r2SCAN with HSE06 band edges gives Ru substituting for Hf (RuHf) in ferroelectric orthorhombic HfO$_2$ (in the growth that favours it most) a defect formation energy at mid-gap of 1.34 eV.
r2SCAN+rVV10 gives Hg2TeS (space group P-4m2) a V$_{zz}$(Hg) of -2.22 ×10²¹ V/m², a (V$_{xx}$ − V$_{yy}$)/V$_{zz}$ at the Hg site of 0.34, a magnitude of C$_Q$(Hg) of 20.8 MHz and a max. NQR freq. (Hg) of 10.6 MHz.
r2SCAN+rVV10 gives the 197Au Mössbauer spectrum of ZnAu2Cl8 (space group C2/c) a QS(Au) of -0.47 mm/s, a V$_{zz}$(Au) of -4.06 ×10²¹ V/m² and a (V$_{xx}$ − V$_{yy}$)/V$_{zz}$ at the Au site of 0.78.
DFT-r2SCAN predicts that TlHgO(PO4) (space group C2/c) has a V$_{zz}$(Tl) of -41.6 ×10²¹ V/m², a V$_{zz}$(Hg) of -41.3 ×10²¹ V/m², a (V$_{xx}$ − V$_{yy}$)/V$_{zz}$ at the Hg site of 0.75, a magnitude of C$_Q$(Hg) of 386 MHz and a max. NQR freq. (Hg) of 210 MHz.
DFT-r2SCAN gives tetragonal CuRhSrSb$_2$ (space group P4/nmm, #129) an elastic stiffness constant C$_{44}$ of 20.0 GPa.
DFT-HSE06 gives the Sr-N pair (SrLa–NO) in rhombohedral AlLaO$_3$ (remark: N_O–Sr_La(+6) may not be converged; N_O–Sr_La(+5) may not be converged) an ε(+6/+5) − E$_v$ of 0.02 eV and an E$_c$ − ε(+6/+5) of 5.44 eV.
DFT-r2SCAN predicts that orthorhombic SnPt$_3$Rh$_2$ (space group Fddd, #70) has a V$_{zz}$(Rh) of 2.26 ×10²¹ V/m².
DFT-r2SCAN gives Pd2CuAgAu4 (space group P4/mmm) a V$_{zz}$(Au) of -2.23 ×10²¹ V/m², a (V$_{xx}$ − V$_{yy}$)/V$_{zz}$ at the Au site of 0.44, a magnitude of C$_Q$(Au) of 29.5 MHz and a max. NQR freq. (Au) of 15.2 MHz.
rev-vdW-DF2 gives cubic Re$_2$Cd$_2$O$_7$ (space group Fd-3m, #227) a magnetic moment of 0.0 μ_B/atom.
r2SCAN with spin–orbit coupling predicts that orthorhombic Pt$_6$Rh$_5$Co (space group Immm, #71) has a m$_L$(Co) with spins along the c direction of 0.066 Bohr magnetons.
DFT-r2SCAN predicts that the 193Ir Mössbauer effect in rhombohedral Zn$_{16}$IrZr$_2$ (space group R3m, #160) has a QS(Ir) of -0.77 mm/s, a V$_{zz}$(Ir) of -4.97 ×10²¹ V/m² and a (V$_{xx}$ − V$_{yy}$)/V$_{zz}$ at the Ir site of 0.00.
r2SCAN with HSE06 band edges gives Co substituting for Cd (CoCd) in tetragonal Cd$_2$OSe (space group I-42d, #122) an E$_c$ − ε(+1/0) of 0.17 eV.
DFT-r2SCAN predicts that orthorhombic Pd$_2$IrNb$_2$ (space group Immm, #71) has a V$_{zz}$(Nb) of -1.45 ×10²¹ V/m², a V$_{zz}$(Ir) of 9.22 ×10²¹ V/m² and a (V$_{xx}$ − V$_{yy}$)/V$_{zz}$ at the Ir site of 0.94.
r2SCAN with spin–orbit coupling predicts that orthorhombic Pt$_6$IrFe$_2$ (space group Fmmm, #69) has a MAE/V of 3.53 MJ/m³ and a magnetic anisotropy energy (MAE) of 1.4 meV per magnetic atom.
DFT-HSE06 gives I substituting for Te (ITe) in 2H-WTe$_2$ (remark: further charges may be stable) an ε(+1/0) − E$_v$ of 1.00 eV and an E$_c$ − ε(+1/0) of 0.24 eV.
r2SCAN with HSE06 band edges gives Si substituting for Al (SiAl) in θ-AlF$_3$ (site 2c at 0.25 0.25 0.09, in the growth that favours it most) a defect formation energy at mid-gap of -0.18 eV.
DFT-r2SCAN gives triclinic CuS$_2$O$_7$ (space group P-1, #2) (at 300 K) a κ$_L$ along a of 1.8 W/(m K), a b-axis lattice thermal conductivity of 2.0 W/(m K) and a c-axis lattice thermal conductivity of 2.2 W/(m K).
r2SCAN+rVV10 gives Ba2HgPuS5 (space group Cc) a formation enthalpy of -1.8 eV/atom.
r2SCAN with spin–orbit coupling gives K6MnS4 (space group P63mc) a m$_L$(Mn) with spins along the c direction of 0.006 Bohr magnetons and an orbital magnetic moment of manganese with spins along the a axis of 0.005 Bohr magnetons.
DFT-r2SCAN gives the 193Ir Mössbauer effect in orthorhombic IrRu$_5$Hf$_6$ (space group Immm, #71) a QS(Ir) of 0.28 mm/s, a V$_{zz}$(Ir) of 1.83 ×10²¹ V/m² and a (V$_{xx}$ − V$_{yy}$)/V$_{zz}$ at the Ir site of 0.06.
HSE06 with spin–orbit coupling predicts that monoclinic AuBaSe$_3$ (space group P2$_1$/m, #11) has a thermopower of the undoped material at 300 K assuming DOS-proportional scattering of 0 μV K⁻¹ and a thermopower of the undoped material at 600 K assuming DOS-proportional scattering of -1 μV K⁻¹.
r2SCAN with spin–orbit coupling predicts that orthorhombic AuCoZr (space group Cmcm, #63) has a m$_L$(Zr) with spins along the c direction of -0.008 Bohr magnetons.
r2SCAN with spin–orbit coupling predicts that rhombohedral GdLaN$_2$ (space group R-3m, #166) has a MAE/V of -1.16 MJ/m³ and a magnetic anisotropy energy (MAE) of -0.49 meV per magnetic atom.
DFT-r2SCAN predicts that rhombohedral HfSc$_2$CaS$_6$ (space group R3, #146) has a polaron-renormalized hole effective mass of 0.93 m₀.
r2SCAN with HSE06 band edges gives In substituting for Zn (InZn) in hexagonal ZnO (space group P6$_3$mc, #186) (site 2b at 1/3 2/3 0.17, in the growth that favours it most) (remark: further charges may be stable) a defect formation energy at mid-gap of -0.73 eV.
r2SCAN with spin–orbit coupling gives trigonal InMnMoC (space group P-3m1, #164) a m$_L$(Mn) with spins along the c direction of 0.020 Bohr magnetons, a m$_L$(In) with spins along the c direction of -0.001 Bohr magnetons, an orbital magnetic moment of manganese with spins along the a axis of 0.021 Bohr magnetons and an orbital magnetic moment of indium with spins along the a axis of -0.003 Bohr magnetons.
r2SCAN+rVV10 predicts that LiTe3 (space group P-3c1) has a distance to the convex hull of 0.0 meV per atom, a cohesive energy E$_c$ of 2.73 eV/atom, a mass per unit volume of 5.56 g/cm³ and a formation enthalpy with spin-orbit coupling of -0.438 eV/atom. Experiment gives it a density of 5.53 g/cm³ (trigonal, X-ray density).
DFT-r2SCAN gives AuSbO3 (space group C2/m) a V$_{zz}$(Au) of -22.8 ×10²¹ V/m², a (V$_{xx}$ − V$_{yy}$)/V$_{zz}$ at the Au site of 0.14, a magnitude of C$_Q$(Au) of 302 MHz and a max. NQR freq. (Au) of 151 MHz.
DFT-r2SCAN gives Sc$_{0.7}$Mg$_{0.3}$O$_{1.35}$/SiGe$_3$ (remark: a learned potential made the glass; this method failed its lab check) a gate dielectric density of 3.499 g/cm³ and a high-frequency dielectric constant of the insulator of 3.841.
HSE06 with spin–orbit coupling gives holes in NaHgPO4 (space group Cmcm) a S at carrier concentration 1e+18 cm⁻³ and T = 600 K of 777 μV K⁻¹, a S at carrier concentration 1e+19 cm⁻³ and T = 600 K of 578 μV K⁻¹, a S at carrier concentration 1e+20 cm⁻³ and T = 600 K of 381 μV K⁻¹ and a S at carrier concentration 1e+21 cm⁻³ and T = 600 K of 191 μV K⁻¹.
DFT-r2SCAN predicts that NaAu3Ge (space group Pa-3) has a magnitude of C$_Q$(Au) of 244 MHz and a max. NQR freq. (Au) of 124 MHz.
DFT-r2SCAN predicts that tetragonal AuRhTi$_2$ (space group P4/mmm, #123) has a V$_{zz}$(Au) of -2.55 ×10²¹ V/m², a (V$_{xx}$ − V$_{yy}$)/V$_{zz}$ at the Au site of 0.00, a magnitude of C$_Q$(Au) of 33.7 MHz and a max. NQR freq. (Au) of 16.8 MHz.